Simulation summary

Q: What does MACE-MPA-0 (machine-learned potential) give for Hf₂ZrSeTe₅ (P3m1, #156) (remark: doubtful: it includes the strain energy of another functional's geometry)?
A: The formation energy per atom is -0.94 eV/atom.

Task: estimate the PET-OMAD-S (machine-learned potential) result for AuCuBr₆ (P-3, #147).
Answer: formation energy per atom -0.22 eV/atom

Q: What does AM05 give for Sc₃Cu (Cmcm, #63) (remark: doubtful: it includes the strain energy of another functional's geometry)?
A: The formation energy per atom is -0.06 eV/atom.

Q: What does SevenNet-0 (machine-learned potential) give for BaCa₂ScO₄F (I4/mcm, #140)?
A: The formation energy per atom is -3.16 eV/atom.

Task: estimate the PET-OMat-S (machine-learned potential) result for PtNi8CuSn2 (P3m1).
Answer: formation energy per atom -0.04 eV/atom

Task: estimate the DFT-r2SCAN result for Ti₃Pd₅ (P4/mmm, #123).
Answer: formation energy per atom -0.64 eV/atom

Task: estimate the PET-OMat-S (machine-learned potential) result for Mo₂Co₃Al (Cmmm, #65).
Answer: formation energy per atom -0.11 eV/atom

Task: estimate the PET-OMat-S (machine-learned potential) result for CrNi₂Al₃ (P4/mmm, #123) (remark: not the ground state).
Answer: formation energy per atom -0.44 eV/atom

Q: What does rVV10 give for C₁₇H₁₅NO₄ (P1, #1) (remark: doubtful: the cell isn't fully relaxed)?
A: The formation energy per atom is -0.20 eV/atom.

Q: What does MACE-MPA-0 (machine-learned potential) give for Ni₂Se₃S (C2/m, #12) (C2/m atomic arrangement with 29% mixed pairs) (remark: doubtful: it includes the strain energy of another functional's geometry)?
A: The formation energy per atom is -0.24 eV/atom.

Task: estimate the rev-vdW-DF2 result for Ga₂Al₃B₃As₈ (P-6m2, #187).
Answer: formation energy per atom 0.40 eV/atom

Q: What does DFT-PBEsol give for SnHg₅Se₃TeS₂ (Cm, #8)?
A: The formation energy per atom is -0.21 eV/atom.

Task: estimate the DFT-PBEsol result for Y2NiGe3 (P6/mmm).
Answer: formation energy per atom -0.82 eV/atom

Q: What does MS0 give for NbRu5PtAl5 (I-4m2)?
A: The formation energy per atom is -0.89 eV/atom.

Task: estimate the DFT-r2SCAN result for ZrFe₅B₂ (Immm, #71).
Answer: formation energy per atom -0.29 eV/atom

Q: What does DFT-PBEsol give for Hf₈GaN₄ (I4/m, #87)?
A: The formation energy per atom is -1.26 eV/atom.

Task: estimate the MACE-MPA-0 (machine-learned potential) result for CoPtPdCu (F-43m, #216).
Answer: formation energy per atom -0.01 eV/atom

Q: What does PET-OMAD-S (machine-learned potential) give for In₅AlP₅As (P3m1, #156)?
A: The formation energy per atom is -0.24 eV/atom.

Task: estimate the DFT-PBEsol result for RhAl₃ (P6₃/mmc, #194).
Answer: formation energy per atom -0.63 eV/atom

Task: estimate the DFT-PBEsol result for YNi₂Ge₂ (I4/mmm, #139).
Answer: formation energy per atom -0.75 eV/atom

Task: estimate the DFT-HSE06 result for In₂Se₃S₂ (Cm, #8).
Answer: formation energy per atom -0.38 eV/atom

Q: What does DFT-PBEsol give for TiVO₄ (I-4m2, #119)?
A: The formation energy per atom is -2.77 eV/atom.

Task: estimate the DFT-r2SCAN result for Ca₃ZrTi₂O₉ (P-3m1, #164) (remark: doubtful: it includes the strain energy of another functional's geometry).
Answer: formation energy per atom -3.43 eV/atom

Task: estimate the WC result for KLa₂NbO₆ (R3, #146).
Answer: formation energy per atom -3.05 eV/atom